Simulation summary

| crystal | space group | system | method | result |
|---|---|---|---|---|
| IrRh3Y2Si4 | P-4m2, No. 115 | - | r²SCAN | density of states at the Fermi level 0.53 per eV per atom |
| AlCuTi | P-62m, No. 189 | - | r²SCAN | PDOS(EF) of titanium 3d orbitals per eV per atom of Ti 1.50; PDOS(EF) of copper 3d orbitals per eV per atom of Cu 0.18; PDOS(EF) of aluminum 3p orbitals per eV per atom of Al 0.18 |
| InMnLaS3 | Pnma, No. 62 | - | r²SCAN | elastic tensor component C44 18.8 GPa; elastic tensor component C55 24.0 GPa; elastic tensor component C66 28.9 GPa |
| HfMn3Rh4 | Im-3m | - | r2SCAN + spin-orbit coupling | orbital moment μL of Hf for spins parallel to the a axis -0.015 Bohr magnetons; orbital moment μL of Mn for spins parallel to the a axis 0.010 Bohr magnetons; orbital moment μL of Rh for spins parallel to the a axis 0.016 Bohr magnetons |
| Sc3Mn3S8 | C2/m, No. 12 | - | r²SCAN | elastic tensor component C46 8.6 GPa |
| Ir2Ru | P-3m1, No. 164 | 99Ru Mössbauer spectroscopy | r²SCAN | isomer shift at Ru nuclei with respect to a metallic Ru absorber -0.09 mm/s; Ru quadrupole coupling constant -0.02 mm/s; main component Vzz of the EFG tensor at Ru -0.22 ×10²¹ V/m²; Ru-site field-gradient asymmetry parameter 0.00 |
| In3Pd12Hf | P4/mmm, No. 123 | - | r²SCAN | imaginary part of the dielectric constant due to interband transitions at 3 eV 14; imaginary part of the dielectric constant due to interband transitions at 5 eV 6.6 |
| Ga3Y | R-3m, No. 166 | - | r²SCAN | density of states at the Fermi level 0.30 per eV per atom |
| Au2Ag2ZrMg2Sc | P-4m2, No. 115 | - | r²SCAN | unscreened Drude plasma energy 4.63 eV; lowest principal unscreened plasma frequency 4.54 eV; lowest plasmon energy ħω_pl 11.61 eV; plasmonic figure of merit −ε′/ε″ at 633 nm 0.27; solar absorptance of an opaque sample 40 %; VLT (10 nm film) 39 % |
| HfEuO3 | Imma, No. 74 | - | r²SCAN | magnetic moment on the europium atom 6.72 Bohr magnetons |
| Pt2Co | P-3m1, No. 164 | - | r²SCAN | imaginary part of the dielectric constant due to interband transitions at 3 eV 15; imaginary part of the dielectric constant due to interband transitions at 5 eV 5.6 |
| C3H5N2O4PZn | P21/c, No. 14 | - | r2SCAN+rVV10 | enthalpy of formation -0.9 eV/atom |